Calculated properties

In experiments on ZnSe (F-43m), the work function is 4.84 eV.
Q: What does DFT-r2SCAN give for the (110) surface of ZnSe (P42/mnm) (12.1 Å film) (remark: doubtful: the cell's symmetry or starting geometry may have kept it from a lower structure)?
A: The work function is 4.88 eV.

Task: estimate the DFT-PBEsol result for a (100)-oriented tetragonal W4Mn surface (I4/m) (6.9 Å slab).
Answer: work function 4.16 eV

Q: What does r2SCAN+rVV10 give for Cl replacing Se (site 2 of 9) in a sheet of HfSn4SSe9 (1 out of 18) (remark: doubtful)?
A: The work function is 5.32 eV.

Q: What does PBEsol+SOC give for the (100) surface of MnFeAl2 (I-4m2) (3.6 Å film)?
A: The work function is 3.68 eV.